Simulation summary

SrCuAuSn2 (space group #1) | PBEsol | electronic density of states near the Fermi level (within about 0.4 eV): 0.381 states/eV per atom | enthalpy of mixing ΔH_mix from the C2/m end members SrCu2Sn2 and SrAu2Sn2: 2.658 meV atom⁻¹
Mo4AlGeC2 (space group #187), neutral nitrogen at an interstitial site (N_{i}), 32-atom simulation cell | mTASK | electronic density of states near the Fermi level (within about 0.4 eV): 0.481 states/eV per atom
Pd3Bi2S2 (space group #199), tin-for-bismuth substitution (SnBi), 1 in every 8 substituted | HSE06 | electronic density of states near the Fermi level (within about 0.4 eV): 0.220 states/eV per atom
CuAl4 (space group #139), neutral aluminum-on-copper antisite defect (AlCu), 25-atom simulation cell | PBEsol (remark: doubtful: the k-mesh, or the interpolation on it, may be too coarse) | electronic density of states near the Fermi level (within about 0.4 eV): 0.337 states/eV per atom
HfZrSe3Te (space group #164), neutral zirconium vacancy defect (VZr), 36-atom simulation cell | r2SCAN+D3(BJ) | electronic density of states near the Fermi level (within about 0.4 eV): 0.123 states/eV per atom
Sr3Pd4Sn7 (space group P-1), neutral Sn vacancy (12-fold site), 28-atom cell | r2SCAN+SOC | electronic density of states near the Fermi level (within about 0.4 eV): 0.437 states/eV per atom
Mg3RhAg (space group #63), neutral magnesium vacancy defect (VMg) (next to 2 Ag, 9 Mg and 3 Rh), 30-atom simulation cell | HSE06 | electronic density of states near the Fermi level (within about 0.4 eV): 0.341 states/eV per atom
Ge4Bi3InTe10 (space group Pm) | HSEsol | electronic density of states near the Fermi level (within about 0.4 eV): 0.179 states/eV per atom
AgTaS3 (space group #63), magnesium-for-silver substitution (MgAg), 1 in every 6 substituted | r2SCAN | electronic density of states near the Fermi level (within about 0.4 eV): 0.146 states/eV per atom
Ag4Cu3Ni2 (space group C2/m) | PBEsol | electronic density of states near the Fermi level (within about 0.4 eV): 0.592 states/eV per atom | enthalpy of mixing ΔH_mix from the C2/m end members Ag4Cu5 and Ag4Ni5: 8.396 meV atom⁻¹
Pd2Si (space group #225), arsenic-for-silicon substitution (AsSi), 1 in every 8 substituted | MS-B86bl | electronic density of states near the Fermi level (within about 0.4 eV): 0.499 states/eV per atom
Ni3Si (space group Pm-3m), V substituting for Ni, 1 in 24 | HSE06 | electronic density of states near the Fermi level (within about 0.4 eV): 0.202 states/eV per atom | spin polarisation near the Fermi level: 23.99 % | net spin magnetisation per cell: 12.77 Bohr magnetons | highest spin moment of any atom: 1.171 Bohr magnetons
Zr6Bi2As (space group P31m) | LDA | electronic density of states near the Fermi level (within about 0.4 eV): 0.859 states/eV per atom
Sc4Rh7Ge6 (space group #229), magnesium-for-scandium substitution (MgSc), 1 in every 8 substituted | rev-vdW-DF2 | electronic density of states near the Fermi level (within about 0.4 eV): 0.428 states/eV per atom
Ba2LaIrO6 (space group R-3), F substituting for O, 1 in 18 | HSE06 | electronic density of states near the Fermi level (within about 0.4 eV): 0.017 states/eV per atom | net spin magnetisation per cell: 5 Bohr magnetons | highest spin moment of any atom: 1.041 Bohr magnetons
Ni2AuIn (space group #123), neutral nickel vacancy defect (VNi), 32-atom simulation cell | WC (remark: doubtful: the average over energy may be far from the value at the Fermi level itself, and can even change the other way) | electronic density of states near the Fermi level (within about 0.4 eV): 0.606 states/eV per atom